Simulation summary

Q: What does PBE0-D3(BJ)/SMD//B3LYP-D4 give for hydrolysis of the Ge–Si bond in the SiGe cluster model Ge(OH)F2-SiH3 by H2O in aqueous solution (+3 explicit H2O, pure H2O, associative) (remark: this method missed its lab check; the change with temperature is unreliable; ωB97M-V's barriers for Ge and SiGe are far above those from measured etch rates)?
A: The log10 of the per-bond transition state theory rate in s⁻¹ at 80 °C in pure H2O is -16.0 and the log10 of the per-bond transition state theory rate in s⁻¹ at 160 °C in pure H2O is -12.2.

Task: estimate the ωB97M-V/C-PCM//B3LYP-D4 result for the aqueous cleavage of the Al-O bond of [Al(OH)3-OSi(OH)3]⁻ (a cluster model of a silicate of Al) by H2O2 (keeping its O-O bond) (3 extra explicit H2O, [etchant] = 1 M, incoming ligand coordinates to the metal first) (remark: this method missed its lab check; the change with temperature is unreliable; the metal has fewer neighbors than in many solids, so may react far more easily than its film; the metal may hold too few waters; ωB97M-V's barriers on metals are below measured ones; forms with a further bridge, which can be much lower, were left out).
Answer: per-bond log10 TST rate (rate in s⁻¹) for 1 M etchant at T = 80 °C 1.7

Task: estimate the r2SCAN-D4/SMD//B3LYP-D4 result for the Sn-N bond-breaking reaction in wet etching of an oxidized tin nitride surface (modeled as the cluster SnF3-NHSn(OH)3) by aqueous HF2⁻ (3 extra explicit H2O, [etchant] = 1 M, incoming ligand coordinates to the metal first) (remark: this method missed its lab check; the change with temperature is unreliable; the metal has fewer neighbors than in many solids, so may react far more easily than its film; the metal may hold too few waters; ωB97M-V's barriers on metals are below measured ones; forms with a further bridge, which can be much lower, were left out).
Answer: per-bond log10 TST rate (rate in s⁻¹) for 1 M etchant at T = 80 °C -3.5

Q: What does ωB97M-V/C-PCM//B3LYP-D4 give for the aqueous hydrolysis of the Si-O bond of the silicon cluster model SiH2(SiH3)-OH (+3 explicit H2O, pure H2O, associative) (remark: this method missed its lab check; the change with temperature is unreliable)?
A: The log10 of the per-bond transition state theory rate in s⁻¹ at 80 °C in pure H2O is -3.9 and the log10 of the per-bond transition state theory rate in s⁻¹ at 160 °C in pure H2O is -2.4.

Q: What does ωB97M-V/C-PCM//B3LYP-D4 give for the aqueous cleavage of the Sn-O bond of Sn(OH)-OSnOH (a cluster model of SnO) by HF with H3O⁺ (3 further explicit waters, etchant at 1 mol/L, its parts already together, a path on which the metal first binds the new group) (remark: this method missed its lab check; the change with temperature is unreliable; rough, as its top isn't a saddle; the metal has fewer neighbors than in many solids, so may react far more easily than its film; the metal may hold too few waters; ωB97M-V's barriers on metals are below measured ones; forms with a further bridge, which can be much lower, were left out)?
A: The lg(k/s⁻¹) per bond from Eyring theory at 80 °C and c(preassociated etchant) = 1 mol/L is 7.0.

Task: estimate the ωB97M-V/C-PCM//B3LYP-D4 result for the aqueous cleavage of the Si-O bond of Si(OH)F2-OH by F⁻ with NH4⁺ (3 additional explicit water molecules, 1 M preassociated etchant, associative pathway) (remark: this method missed its lab check; the change with temperature is unreliable).
Answer: lg(k/s⁻¹) per bond from Eyring theory at 80 °C and c(preassociated etchant) = 1 mol/L 4.8

Q: What does r2SCAN-D4/SMD//B3LYP-D4 give for the reaction of the HF2⁻ anion with Y(OH)F(H2O)–OY(OH)2(H2O) (model compound for Y2O3) that cleaves the Y–O linkage in water (3 extra explicit H2O, [etchant] = 1 M, incoming ligand coordinates to the metal first) (remark: this method missed its lab check; the change with temperature is unreliable; the metal has fewer neighbors than in many solids, so may react far more easily than its film; the metal may hold too few waters; ωB97M-V's barriers on metals are below measured ones; forms with a further bridge, which can be much lower, were left out)?
A: The per-bond log10 TST rate (rate in s⁻¹) for 1 M etchant at T = 80 °C is 6.0.

Task: estimate the PBE0-D3(BJ)/SMD//B3LYP-D4 result for F⁻-mediated splitting of Si(GeH3)(OH)2-GeH3 (SiGe model cluster) at its Si–Ge bond under aqueous conditions (explicit solvation by 6 further H2O, 1 mol dm⁻³ etchant, by an associative mechanism) (remark: this method missed its lab check; the change with temperature is unreliable; ωB97M-V's barriers for Ge and SiGe are far above those from measured etch rates).
Answer: per-bond log10 TST rate (rate in s⁻¹) for 1 M etchant at T = 80 °C 5.9

Q: What does LC-ωPBE-D3(BJ)/SMD//B3LYP-D4 give for W-O bond breaking by acid hydrolysis (H3O⁺, aqueous) in the WO2(OH)-OWO2OH cluster model of WO3 (1 extra explicit H2O, etchant concentration 1 mol/L, hydrolytic mechanism) (remark: this method missed its lab check; the change with temperature is unreliable; rough, as its top isn't a saddle; the metal has fewer neighbors than in many solids, so may react far more easily than its film; the metal may hold too few waters; with so few waters the barrier may be far off; ωB97M-V's barriers on metals are below measured ones; forms with a further bridge, which can be much lower, were left out)?
A: The per-bond log10 TST rate (rate in s⁻¹) for 1 M etchant at T = 80 °C is 4.5 and the per-bond log10 TST rate (rate in s⁻¹) for 1 M etchant at T = 160 °C is 4.4.

Q: What does ωB97M-V/C-PCM//B3LYP-D4 give for the wet-etch step in which H3PO4 in water breaks the Ga-P bond of the GaP cluster model Ga(OH)2(H2O)-PH2 (2 extra explicit H2O, [etchant] = 1 M, incoming ligand coordinates to the metal first) (remark: this method missed its lab check; the change with temperature is unreliable; the metal has fewer neighbors than in many solids, so may react far more easily than its film; the metal may hold too few waters; ωB97M-V's barriers on metals are below measured ones)?
A: The per-bond log10 TST rate (rate in s⁻¹) for 1 M etchant at T = 80 °C is 2.9 and the per-bond log10 TST rate (rate in s⁻¹) for 1 M etchant at T = 160 °C is 4.7.

Task: estimate the PBE0-D3(BJ)/SMD//B3LYP-D4 result for the aqueous oxidation of the Si-C bond of Si(OH)2F-CH2SiH3 (a cluster model of SiC or SiCO) by H2SO5 (3 further explicit waters, etchant at 1 mol/L, its parts already together, multistep oxidation) (remark: this method missed its lab check; the change with temperature is unreliable).
Answer: lg(k/s⁻¹) per bond from Eyring theory at 80 °C and c(preassociated etchant) = 1 mol/L -6.3 and lg(k/s⁻¹) per bond from Eyring theory at 130 °C and c(preassociated etchant) = 1 mol/L -5.3

Task: estimate the r2SCAN-D4/SMD//B3LYP-D4 result for the aqueous oxidation of the Si-C bond of SiF3-CH2SiH3 (a cluster model of SiC or SiCO) by peracetic acid (3 further explicit waters, etchant at 1 mol/L, multistep oxidation) (remark: this method missed its lab check; the change with temperature is unreliable).
Answer: per-bond log10 TST rate (rate in s⁻¹) for 1 M etchant at T = 80 °C 0.2

Task: estimate the LC-ωPBE-D3(BJ)/SMD//B3LYP-D4 result for the aqueous cleavage of the Si-C bond of Si(OH)3-CF3 (a cluster model of a low-k film, as made or after a plasma) by HF (3 further explicit waters, etchant at 1 mol/L, associative path) (remark: this method missed its lab check; the change with temperature is unreliable).
Answer: per-bond log10 TST rate (rate in s⁻¹) for 1 M etchant at T = 80 °C -2.3

Task: estimate the r2SCAN-D4/SMD//B3LYP-D4 result for the aqueous cleavage of the Ge-Ge bond of Ge(GeH3)(OH)2-GeH3 (a cluster model of germanium) by water (6 further explicit waters, in pure water, direct path with no adduct) (remark: this method missed its lab check; the change with temperature is unreliable; ωB97M-V's barriers for Ge and SiGe are far above those from measured etch rates).
Answer: log10 of the per-bond transition state theory rate in s⁻¹ at 80 °C in pure H2O -5.9 and log10 of the per-bond transition state theory rate in s⁻¹ at 160 °C in pure H2O -4.3

Q: What does ωB97M-V/C-PCM//B3LYP-D4 give for the wet-etch step in which HF in water breaks the Si-O bond of the SiO2 cluster model Si(OH)2F-OSi(OH)3 (explicit solvation by 4 further H2O, 1 mol dm⁻³ etchant, by an associative mechanism) (remark: this method missed its lab check; the change with temperature is unreliable)?
A: The per-bond log10 TST rate (rate in s⁻¹) for 1 M etchant at T = 80 °C is 3.4.

Q: What does LC-ωPBE-D3(BJ)/SMD//B3LYP-D4 give for the aqueous oxidation of the Ge-Ge bond of Ge(SiH3)2(OH)-GeH3 (a cluster model of SiGe) by peracetic acid (3 further explicit waters, etchant at 1 mol/L, one-step oxidation) (remark: this method missed its lab check; the change with temperature is unreliable; ωB97M-V's barriers for Ge and SiGe are far above those from measured etch rates)?
A: The per-bond log10 TST rate (rate in s⁻¹) for 1 M etchant at T = 80 °C is -10.2.

Q: What does r2SCAN-D4/SMD//B3LYP-D4 give for F⁻-mediated splitting of MoO2(OH)-OMoO2OH (MoO3 model cluster) at its Mo–O bond under aqueous conditions (2 extra explicit H2O, [etchant] = 1 M, incoming ligand coordinates to the metal first) (remark: this method missed its lab check; the change with temperature is unreliable; the metal has fewer neighbors than in many solids, so may react far more easily than its film; the metal may hold too few waters; ωB97M-V's barriers on metals are below measured ones; forms with a further bridge, which can be much lower, were left out)?
A: The per-bond log10 TST rate (rate in s⁻¹) for 1 M etchant at T = 80 °C is 8.2.

Q: What does PBE0-D3(BJ)/SMD//B3LYP-D4 give for the wet-etch step in which H2O2 cleaves the Sc-N bond of ScCl2(H2O)-NHSc(OH)2(H2O), a cluster representing ScN, in water without breaking its own O-O bond (3 extra explicit H2O, [etchant] = 1 M, incoming ligand coordinates to the metal first) (remark: this method missed its lab check; the change with temperature is unreliable; rough, as its top isn't a saddle; the metal has fewer neighbors than in many solids, so may react far more easily than its film; the metal may hold too few waters; ωB97M-V's barriers on metals are below measured ones; forms with a further bridge, which can be much lower, were left out)?
A: The per-bond log10 TST rate (rate in s⁻¹) for 1 M etchant at T = 80 °C is 4.7.

Task: estimate the LC-ωPBE-D3(BJ)/SMD//B3LYP-D4 result for the aqueous cleavage of the Si-N bond of SiF3-NHSi(NH2)3 (a cluster model of silicon nitride) by water (3 further explicit waters, in pure water, associative path) (remark: this method missed its lab check; the change with temperature is unreliable; ωB97M-V's Si-N barriers are far below those from measured etch rates).
Answer: log10 of the per-bond transition state theory rate in s⁻¹ at 80 °C in pure H2O 4.8 and log10 of the per-bond transition state theory rate in s⁻¹ at 160 °C in pure H2O 6.1

Task: estimate the LC-ωPBE-D3(BJ)/SMD//B3LYP-D4 result for OH⁻-induced Si–Si cleavage of SiF3-SiH2SiH3 in water (cluster model for Si) (explicit solvation by 3 further H2O, 1 mol dm⁻³ etchant, by an associative mechanism) (remark: this method missed its lab check; the change with temperature is unreliable).
Answer: per-bond log10 TST rate (rate in s⁻¹) for 1 M etchant at T = 80 °C 0.8

Task: estimate the r2SCAN-D4/SMD//B3LYP-D4 result for acidic Si-O hydrolysis of SiF3-OZr(OH)3 (Zr silicate cluster) with H3O⁺(aq) (explicit solvation by 3 further H2O, 1 mol dm⁻³ etchant, by an associative mechanism) (remark: this method missed its lab check; the change with temperature is unreliable; the metal has fewer neighbors than in many solids, so may react far more easily than its film; the metal may hold too few waters; forms with a further bridge, which can be much lower, were left out).
Answer: per-bond log10 TST rate (rate in s⁻¹) for 1 M etchant at T = 80 °C 5.1 and per-bond log10 TST rate (rate in s⁻¹) for 1 M etchant at T = 160 °C 6.1

Q: What does LC-ωPBE-D3(BJ)/SMD//B3LYP-D4 give for the wet-etch step in which H3PO4 in water breaks the In-N bond of the InN cluster model In(OH)F(H2O)-NHIn(OH)2(H2O) (3 extra explicit H2O, [etchant] = 1 M, incoming ligand coordinates to the metal first) (remark: this method missed its lab check; the change with temperature is unreliable; the metal has fewer neighbors than in many solids, so may react far more easily than its film; the metal may hold too few waters; ωB97M-V's barriers on metals are below measured ones; forms with a further bridge, which can be much lower, were left out)?
A: The per-bond log10 TST rate (rate in s⁻¹) for 1 M etchant at T = 80 °C is 1.1 and the per-bond log10 TST rate (rate in s⁻¹) for 1 M etchant at T = 160 °C is 3.0.

Task: estimate the DLPNO-CCSD(T)/CBS//B3LYP-D4 plus ωB97M-V/SMD solvation result for the aqueous cleavage of the Si-Si bond of Si(NH2)3-SiH3 (a cluster model of silicon-rich nitride) by F⁻ (explicit solvation by 3 further H2O, 1 mol dm⁻³ etchant, by an associative mechanism) (remark: this method missed its lab check; the change with temperature is unreliable).
Answer: per-bond log10 TST rate (rate in s⁻¹) for 1 M etchant at T = 80 °C 1.3

Q: What does PBE0-D3(BJ)/SMD//B3LYP-D4 give for the aqueous oxidation of the Si-H bond of SiH2(CH3)-H (a cluster model of hydrogen-rich SiC or SiCO) by H2O2 (single-step oxidation in 1 M etchant, 3 extra water molecules treated explicitly) (remark: this method missed its lab check; the change with temperature is unreliable)?
A: The per-bond log10 TST rate (rate in s⁻¹) for 1 M etchant at T = 80 °C is -8.1.

Q: What does r2SCAN-D4/SMD//B3LYP-D4 give for the hydrolysis of the Si-Si bond in Si(OH)3-SiH2F (a cluster model of silicon) in aqueous solution (+3 explicit H2O, pure H2O, associative) (remark: this method missed its lab check; the change with temperature is unreliable)?
A: The log10 of the per-bond transition state theory rate in s⁻¹ at 80 °C in pure H2O is -2.3 and the log10 of the per-bond transition state theory rate in s⁻¹ at 160 °C in pure H2O is -1.3.

Task: estimate the r2SCAN-D4/SMD//B3LYP-D4 result for Si–O scission (cluster: Si(CH3)(OH)2-OSiH3, model for: low-k OSG, etchant: aq. HF2⁻) (explicit solvation by 4 further H2O, 1 mol dm⁻³ etchant, by an associative mechanism) (remark: this method missed its lab check; the change with temperature is unreliable).
Answer: per-bond log10 TST rate (rate in s⁻¹) for 1 M etchant at T = 80 °C 4.3

Q: What does LC-ωPBE-D3(BJ)/SMD//B3LYP-D4 give for the aqueous cleavage of the Si-Sb bond of SiH2(OH)-SbH2 (a cluster model of antimony-doped silicon) by acid hydrolysis with H3O⁺ (explicit solvation by 3 further H2O, 1 mol dm⁻³ etchant, by an associative mechanism) (remark: this method missed its lab check; the change with temperature is unreliable; probably too high, as the hydronium must stay beside the bond)?
A: The per-bond log10 TST rate (rate in s⁻¹) for 1 M etchant at T = 80 °C is -3.4 and the per-bond log10 TST rate (rate in s⁻¹) for 1 M etchant at T = 160 °C is -2.2.

Q: What does ωB97M-V/C-PCM//B3LYP-D4 give for the reaction of HF2⁻ with Si(OH)3-C2H5 in water that breaks the Si-C bond (cluster model of an as-made or post-plasma low-k film) (explicit solvation by 3 further H2O, 1 mol dm⁻³ etchant, by an associative mechanism) (remark: this method missed its lab check; the change with temperature is unreliable)?
A: The per-bond log10 TST rate (rate in s⁻¹) for 1 M etchant at T = 80 °C is -13.2.

Task: estimate the r2SCAN-D4/SMD//B3LYP-D4 result for the aqueous cleavage of the Si-H bond of Si(CH3)3-H (a cluster model of hydrogen-rich SiC or SiCO) by water (3 further explicit waters, in pure water, direct path with no adduct) (remark: this method missed its lab check; the change with temperature is unreliable).
Answer: log10 of the per-bond transition state theory rate in s⁻¹ at 80 °C in pure H2O -10.8 and log10 of the per-bond transition state theory rate in s⁻¹ at 160 °C in pure H2O -7.5

Task: estimate the PBE0-D3(BJ)/SMD//B3LYP-D4 result for Si-O bond breaking by acid hydrolysis (H3O⁺, aqueous) in the Si(OSiH3)(OH)2-OSiH3 cluster model of SiO2 (explicit solvation by 6 further H2O, 1 mol dm⁻³ etchant, by an associative mechanism) (remark: this method missed its lab check; the change with temperature is unreliable; probably too high, as the hydronium must stay beside the bond).
Answer: per-bond log10 TST rate (rate in s⁻¹) for 1 M etchant at T = 80 °C -1.0 and per-bond log10 TST rate (rate in s⁻¹) for 1 M etchant at T = 160 °C -0.5

Q: What does PBE0-D3(BJ)/SMD//B3LYP-D4 give for the aqueous cleavage of the Si-C bond of Si(OH)F2-CH2SiH3 (a cluster model of SiC or SiCO) by F⁻ with NH4⁺ (3 further explicit waters, etchant at 1 mol/L, its parts already together, associative path) (remark: this method missed its lab check; the change with temperature is unreliable; B3LYP-D4 and ωB97M-V disagree, so the saddle may be misplaced)?
A: The lg(k/s⁻¹) per bond from Eyring theory at 80 °C and c(preassociated etchant) = 1 mol/L is -9.1.

Task: estimate the PBE0-D3(BJ)/SMD//B3LYP-D4 result for F⁻-induced Hf–N scission under aqueous conditions in the Hf(OH)3-NHHf(OH)3 cluster model of an oxidized hafnium nitride surface (3 extra explicit H2O, [etchant] = 1 M, incoming ligand coordinates to the metal first) (remark: this method missed its lab check; the change with temperature is unreliable; the metal has fewer neighbors than in many solids, so may react far more easily than its film; the metal may hold too few waters; ωB97M-V's barriers on metals are below measured ones; forms with a further bridge, which can be much lower, were left out).
Answer: per-bond log10 TST rate (rate in s⁻¹) for 1 M etchant at T = 80 °C 4.4